Computed values

[DFT-PBEsol] Cs2LiBiBr6 in Fm-3m, +1% uniaxial strain along [111], other dimensions held: ε(0) = 17.5
[DFT (LDA)] GeSiO4 in Cmmm, No. 65, biaxial ε∥ = +1.5%, (001) plane: ε(0) = 12.9